First-principles data

According to DFT-r2SCAN, YAlPAs [Cm, No. 8] has a threshold energy for strong absorption (10 per micrometer) of 1.791 eV, a reflectance (589 nm) of 37.94 %, a RI at 589 nm of 4.068, an extinction coefficient k at 589 nm of 0.731, a RI at 193 nm of 1.626 and an extinction coefficient k at 193 nm of 2.318.
At the DFT-HSE06 level, Mg3SSe2 [Immm] shows a threshold energy for strong absorption (10 per micrometer) of 4.866 eV, a reflectance (589 nm) of 17.48 %, a RI at 589 nm of 2.437, an extinction coefficient k at 589 nm of 0.000, a RI at 193 nm of 3.509 and an extinction coefficient k at 193 nm of 2.047.
According to DFT-PBEsol, BaPb2Te3 [P-3m1] (-1% biaxial strain in the (0001) plane) has a threshold energy for strong absorption (10 per micrometer) of 1.803 eV, a reflectance (589 nm) of 52.42 %, a RI at 589 nm of 5.850, an extinction coefficient k at 589 nm of 1.503, a RI at 193 nm of 1.327 and an extinction coefficient k at 193 nm of 1.345.
According to DFT-PBEsol, ordered Mg0.125Zn0.875S0.875Se0.125 [P3m1, No. 156] has a threshold energy for strong absorption (10 per micrometer) of 3.437 eV, a reflectance (589 nm) of 21.82 %, a RI at 589 nm of 2.751, an extinction coefficient k at 589 nm of 0.070, a RI at 193 nm of 2.251 and an extinction coefficient k at 193 nm of 2.192.
According to DFT (LDA), CaZrN2 [P4/nmm, No. 129] has a threshold energy for strong absorption (10 per micrometer) of 2.738 eV, a reflectance (589 nm) of 25.34 %, a RI at 589 nm of 3.017, an extinction coefficient k at 589 nm of 0.163, a RI at 193 nm of 2.208 and an extinction coefficient k at 193 nm of 1.512.
At the MGGAC level, stibnite (Sb2S3) shows a threshold energy for strong absorption (10 per micrometer) of 2.092 eV, a reflectance (589 nm) of 40.19 %, a RI at 589 nm of 4.403, an extinction coefficient k at 589 nm of 0.503, a RI at 193 nm of 1.225 and an extinction coefficient k at 193 nm of 2.033. As measured, it has a refractive index of 4.49 (stibnite, single crystal, at 589 nm, smaller of two measured principal indices).
According to DD-r²SCANH, ordered Sr0.5Ca0.5ZnCl4 [I-4, No. 82] has a threshold energy for strong absorption (10 per micrometer) of 7.988 eV, a reflectance (589 nm) of 6.697 %, a RI at 589 nm of 1.698, an extinction coefficient k at 589 nm of 0.000, a RI at 193 nm of 1.908 and an extinction coefficient k at 193 nm of 0.000.
According to LAK, PbBPO5 [P3121, No. 152] (under biaxial strain of +2.4% in the (10-10) plane) has a threshold energy for strong absorption (10 per micrometer) of 5.505 eV, a reflectance (589 nm) of 8.954 %, a RI at 589 nm of 1.854, an extinction coefficient k at 589 nm of 0.000, a RI at 193 nm of 2.369 and an extinction coefficient k at 193 nm of 0.422.